Crystal	Space group	System	Method	Result
NiScAs	F-43m, cubic	-	PBEsol+DMFT	largest paramagnetic-state d-shell local moment at long times 0.000 μ_B; largest instantaneous d-electron local moment 0.967 μ_B
TaNb3Ni2	Fmm2	on the lattice of TaW3Ni2	PBEsol+DMFT	largest paramagnetic-state d-shell local moment at long times 0.126 μ_B; largest instantaneous d-electron local moment 1.739 μ_B; quasiparticle mass enhancement 1.118